First-principles data

* OH-terminated m-HfO2(001) (7.6 bridging OH nm⁻²), C atom (in C11H24N3Zr; bonded to H and 2 C; one of 4 alike) of reacted ZrCp(NMe2)3 (turned into C11H24N3Zr (with H from the slab, on Hf and O)), coverage 0.95 per nm²: PBEsol ΔSCF on r2SCAN+rVV10 geometries (remark: not checked against measurements; other products may be lower) C 1s ΔBE relative to C bonded to H, 2 C and Zr in gaseous CpZr(NMe2)3 -1.26 eV
* F diffusion along the coincidence-site-lattice interface between Rh(111) and N-terminated WC-structured TaN(0001), matched at 16:13 surface cells, rotated by 13.9°, TaN strained by 1.5% and 1.5%: r²SCAN (remark: this method missed its lab check; an idealized interface) migration energy of the substitutional fluorine–rhodium vacancy complex along [-101] 1.98 eV, migration energy of the substitutional fluorine–rhodium vacancy complex along [1-21] 1.98 eV
* short-circuited RuO2(100)/Pca2_1-Hf0.5Zr0.5O2(001)/RuO2(100) heterostructure with each electrode terminated by its O plane, 8 cation planes thick, ordered alloy, rutile RuO2 strained to fit the film, abrupt single-domain model, polarization counted from cubic fluorite, with 1 O added for each outermost cation at its top interface, polarized away from the top interface: LDA on r2SCAN+rVV10 geometries (remark: not checked against measurements; sensitive to spin) out-of-plane electric field in the film (negative when opposite to the polarization) -9.4 MV/cm
* α-quartz SiO2(10-10) with 7.6 × 10¹⁴ vicinal silanols cm⁻², etch step (*O)3SiF + HF(g) → (*O)2SiF2 + *OH (HF breaking the Si-O back bond), 1.31 nm² cell: transition-state theory on r2SCAN+rVV10 (remark: this method missed its lab check on barriers; a lower path may exist) log10 of the rate of passage through the TS in s⁻¹ per free site from the gas-phase reactant at 1 Torr and 250 °C -7.7, log10 of the rate of passage through the TS in s⁻¹ per free site from the gas-phase reactant at 1 Torr and 600 °C -3.7, log10(k/s⁻¹) for barrier crossing from the adsorbed state at 25 °C -16.6, log10(k/s⁻¹) for barrier crossing from the adsorbed state at 250 °C -4.2, log10(k/s⁻¹) for barrier crossing from the adsorbed state at 600 °C 2.3
* rutile TiO2 [P42/mnm], Tc on Ti's site, net spin 2 μB at charge +1 and 3 μB at charge 0: r²SCAN (remark: depends on the cell's size; such energies were too low in their lab check) vertical emission energy for radiative capture of an electron by the defect in charge state +1 0.51 eV, vertical photoionization energy for electron emission from charge state 0 1.93 eV
* sapphire (Al2O3), Va_O-Va_O pair, net spin 1 μB at charge +1 and 0 μB at charge 0: r2SCAN + one-dimensional multiphonon theory with HSE06 coupling (remark: other routes probably dominate; such values missed their lab check badly, and real capture can be far faster) hole trapping cross-section at 300 K, direct multiphonon mechanism, trap charge 0 before capture 3.4e-24 cm²
* P substituting for Cu at the Σ5 (310)[001] symmetric tilt grain boundary in θ-CuAl2, 1.1 solute atoms per nm²: r²SCAN (remark: may include another fault beside the boundary) min. P-Cu interatomic distance, d_min 2.31 Å, min. P-Al interatomic distance, d_min 2.35 Å, normal expansion relative to the clean grain boundary 0.05 Å
* Al2Au [Fm-3m, cubic], unsupported 2.34-nm-thick nanosheet with (110) faces, made, 11 atomic layers, 300 K, current along [001]: PBEsol + non-self-consistent spin-orbit coupling on rescaled r2SCAN geometries (remark: not checked against measurements) ballistic conductance per unit width 13.3 G₀/nm, ballistic conductance per unit cross-sectional area 0.441 ×10¹⁵ S/m², area-normalized ballistic conductance relative to bulk 0.667, fraction of bulk conductivity at the same constant scattering time 0.384
* F-covered Si(100)-p(2×1) with all dimers doubly occupied (one F per dimer Si), surface F atom (bonded to Si, and to Al of the adsorbate; 0.1 Å above the adsorbate-free surface's top heavy atom) beside intact adsorbed AlCl3, coverage 0.85 per nm²: r2SCAN ΔSCF on r2SCAN+rVV10 geometries (remark: its lab check passed, but had no case like this; at best metastable, as a reacted form is lower) EB(F 1s) (adsorbate-free surface E_vac = 0, calibrated to one experimental line) 693.48 eV
* N on O's site with added H near the interface of amorphous Al2O3 on β-Ga2O3(-201), 3.3 Å into the β-Ga2O3 from interface 1: HSE (remark: one site in one model; a metastable level; the passivant doesn't stay bonded at the defect; this method missed its lab check) thermodynamic transition level ε(+2/+1) relative to the β-Ga2O3 VBM 1.67 eV, thermodynamic transition level ε(+1/0) relative to the β-Ga2O3 VBM 0.82 eV
* ordered Hf0.5Zr0.5O2 [Pc, monoclinic], C_O-C_O pair, an ordered alloy, in its lowest form at each charge: HSE (remark: not checked against measurements) Ω_rel at q = 0 7.5 Å³, strain derivative of the formation energy in charge state 0 under tensile biaxial strain in the (001) plane -353 meV/%, ∂E_form/∂ε for [100] uniaxial loading with free lateral relaxation, tensile strain positive, charge 0 -132 meV/%
* non-polar orthorhombic HfO2 (space group Pbcn) co-doped with 3.12 cat.% Mg and 6.25 cat.% Nb, stress-free, one quasi-random Hf29Nb2MgO64 cell: r2SCAN+rVV10 CN_eff(O) 2.9, mean bond length around O 2.072 Å
* bare Cu(111), O atom (bonded to C and Sn) of intact adsorbed Sn(OMe)4, coverage 1.14 per nm²: r2SCAN ΔSCF on r2SCAN+rVV10 geometries (remark: its lab check passed, but had no case like this; partly dissociated, with a bond stretched by over 18%; a charge-transfer final state, so the main line may lie higher) O 1s binding energy (referenced to the Fermi level, calibrated to one measured line) 530.77 eV
* AlN, Zn_Al, charge 0, spin 1/2, about C3v symmetry, nucleus: Zn with 4 N at 1.97 to 2.23 Å, part of the defect, 2.23 Å from the atom with the most spin: r2SCAN on HSE06 geometries CQ(⁶⁷Zn) 53.6 MHz, ∫(ρ↑ − ρ↓) dV over the atom's Voronoi cell 0.054 electrons
* MoO2Br2* → MoOBr2* + O* on Mo(110) precovered with 10.7 NH/nm², 1.12 nm² cell: rev-vdW-DF2 (remark: this method missed its lab check on clean surfaces' barriers; the layer rearranges into a higher form than its reference, and a lower one may exist; the barrier may be far too high, as the path may not begin at the reactant's lowest pose) activation barrier relative to the adsorbed reactant 1.20 eV
* reactant complex of the gas-phase ligand exchange Cu(P(CH3)3)Cp + Al(CH3)3 → Cu(P(CH3)3)(CH3) + Al(CH3)2Cp, singlet: ωB97M-V//ωB97X-D3(BJ) (remark: not checked against measurements) enthalpy relative to the separated reactants at 298 K -41.4 kJ mol⁻¹